Calculated properties

According to r²SCAN+rVV10, Na2TeO3 (P21/c) has a density of 4.37 g/cm³, a signed distance to the hull of all other phases (positive above) of -55 meV/atom and a cohesion energy of 3.89 eV per atom.

According to PBEsol, IrMgAc3 (R3m) has a density of 9.22 g/cm³, a signed distance to the hull of all other phases (positive above) of 29 meV/atom and a density of states at the Fermi level of 0.96 per eV per atom.